First-principles data

W2Si10C11N (P1) was studied in r2SCAN-L, where its DOS within ~0.4 eV of EF equals 0.410 states/eV per atom. Within rMGGAC, a substitutional C impurity at the N site (site 5 of 8) in trigonal W2Mo5CrN8 (#156) (12.5% C) is found to have a DOS within ~0.4 eV of EF of 0.433 states/eV per atom. Within GGA-PBEsol, Ni substituting for Fe in C15 YbFe2 (Fd-3m) (1 in 16) (remark: 4f moments left out) is found to have a DOS within ~0.4 eV of EF of 1.049 states/eV per atom, a spin polarization around the Fermi energy of -31.69 %, a net spin magnetic moment per cell of 24.53 μ_B and a maximum atom-resolved spin moment of 1.736 μ_B. A substitutional Pb impurity at the Al site (site 2 of 2) in tetragonal MgZr12Al3 (#123) (1 in 6) was studied in HSE, where its DOS within ~0.4 eV of EF equals 0.711 states/eV per atom. tetragonal BaCo2P4 (#139) was studied in OFR2, where its DOS within ~0.4 eV of EF equals 0.611 states/eV per atom. cubic CaLa3Se4 (#221) was studied in LDA, where its DOS within ~0.4 eV of EF equals 0.445 states/eV per atom. Sc2ZrNi4Si4 (Immm) was studied in HSE, where its DOS within ~0.4 eV of EF equals 0.349 states/eV per atom. A substitutional Ta impurity at the Nb site in L12 NbRu3 (#221) (1 in 8) was studied in r²SCAN, where its DOS within ~0.4 eV of EF equals 1.054 states/eV per atom. Within LDA, a substitutional Tl impurity at the Al site (12-fold site) in monoclinic Sr3Al11 (#12) (1 in 22) is found to have a DOS within ~0.4 eV of EF of 0.391 states/eV per atom. tetragonal Sc2Rh5P2 (#123) was studied in optB88-vdW, where its DOS within ~0.4 eV of EF equals 0.532 states/eV per atom. Hf4NbMoC5N (P1) was studied in AM05, where its DOS within ~0.4 eV of EF equals 0.397 states/eV per atom. Within r2SCAN+SOC, hexagonal Hf2Ni12P7 (#174) is found to have a DOS within ~0.4 eV of EF of 0.445 states/eV per atom. Lu substituting for Y in Y2ScGa2 (P4/mbm) (1 in 12) was studied in HSEsol, where its DOS within ~0.4 eV of EF equals 0.661 states/eV per atom. Within r²SCAN, hexagonal AuCu3 (#194) is found to have a DOS within ~0.4 eV of EF of 0.313 states/eV per atom. ZrSn3S5Te3 (P3m1) was studied in rVV10, where its DOS within ~0.4 eV of EF equals 0.350 states/eV per atom. Within SCAN+rVV10, a substitutional Ca impurity at the Sr site in tetragonal Sr2Pt3Ga4Sn (#115) (1 in 8) is found to have a DOS within ~0.4 eV of EF of 0.440 states/eV per atom. Within GGA-PBEsol, Ca8BiSb5 (I-4) is found to have a DOS within ~0.4 eV of EF of 0.592 states/eV per atom. Within HSE12s, Ba2Au5Ge3 (P-4m2) is found to have a DOS within ~0.4 eV of EF of 0.292 states/eV per atom. A neutral Ge-on-Rh antisite in Ba2RuRhGe2 (P-4m2) (24-atom cell) was studied in HSE, where its DOS within ~0.4 eV of EF equals 0.558 states/eV per atom. Within r²SCAN, a neutral Zn vacancy in tetragonal YSc2Zn (#99) (32-atom cell) is found to have a DOS within ~0.4 eV of EF of 1.341 states/eV per atom. Within r²SCAN, a neutral Np vacancy in cubic NpS (neptunium monosulfide) (#221) (32-atom cell) is found to have a DOS within ~0.4 eV of EF of 0.914 states/eV per atom, a spin polarization around the Fermi energy of 80.27 %, a net spin magnetic moment per cell of 70.65 μ_B and a maximum atom-resolved spin moment of 4.386 μ_B. Within GGA-PBEsol, monoclinic WNi2Pt4Cu5 (#8) is found to have a DOS within ~0.4 eV of EF of 0.559 states/eV per atom and an alloy formation enthalpy from the Cmmm parent compounds WPt6Cu5 and WNi6Cu5 of -6.409 meV atom⁻¹. Within HISS, orthorhombic ScPtAl (#62) is found to have a DOS within ~0.4 eV of EF of 0.348 states/eV per atom. trigonal ZrNb2Si2C5 (#156) was studied in HLE17, where its DOS within ~0.4 eV of EF equals 0.329 states/eV per atom.